Computed values

Calculations on a fcc Pb (100)/cubic CaO (100) stack with r2SCAN+rVV10 yield a shortest distance across of 2.95 Å and an interface dipole of 1.61 eV. Calculations on the (213) surface of Nb2Mo (I4/mmm) with r²SCAN yield a surface energy of 2.8 J/m2. With r2SCAN+rVV10, we obtain for a trigonal Ta2C (01-11)/skutterudite IrAs3 (110) stack a shortest distance across of 2.01 Å and an interface dipole of 0.0195 eV. Calculations on a tetragonal TaAs (103)/rhombohedral Pd20Te7 (11-20) stack with r2SCAN+rVV10 yield a work of separation of 1.95 J/m², a shortest distance across of 2.45 Å and a contact potential of -0.0608 eV. With HSE06 with spin–orbit coupling, we obtain for the interface of GaAs with InxGa1−xP (x = 0.4375) on GaAs(001) an electron barrier from the first layer into the second of 0.191 eV, a hole barrier from the first layer into the second of 0.460 eV, a calculated first layer's gap of 1.30 eV and a calculated second layer's gap of 1.95 eV. With r2SCAN+rVV10 with HSE06 band edges, we obtain for the hexagonal WSe2 (0001)/tetragonal MgF2 (101) heterojunction a valence offset (film less substrate) of 5.54 eV and a conduction offset (film less substrate) of -2.68 eV. Calculations on Cmcm Fe3Al2Si4(010) on P63/mmc Ru(0001) with r2SCAN+rVV10 yield a work of separation of 4.25 J/m², a shortest distance across of 2.33 Å and a contact potential of -0.0965 eV. Calculations on Fm-3m SnTe(100) on F-43m SiC(100), fit 2 with r2SCAN+rVV10 yield a work of separation of 3.15 J/m², a shortest distance across of 2.18 Å and an interface dipole of -0.523 eV. Calculations on the cubic LaN (100)/cubic SiGe (110) heterojunction with r2SCAN+rVV10 with HSE06 band edges yield a valence offset (film less substrate) of -0.853 eV and a conduction offset (film less substrate) of -1.22 eV. As measured, BeTe (F-43m) has a smallest direct gap of 4.1 eV (298 K). Calculations on beryllium telluride (BeTe) (F-43m, No. 216) (start: r²SCAN) with G₀W₀@r2SCAN yield a least direct gap by G0W0 from r2SCAN of 5.07 eV and an excess of the least direct gap over the band gap by G0W0 from r2SCAN of 1.82 eV. Calculations on a WSeS/WSSe van der Waals heterostructure with HSE06 with r2SCAN's spin-orbit shift yield a calculated lower sheet's gap of 1.90 eV and a calculated upper sheet's gap of 1.90 eV. Calculations on Fm-3m Ca(100) on Fm-3m MgO(100) with r2SCAN+rVV10 yield a shortest distance across of 2.48 Å and an interface dipole of 1.10 eV.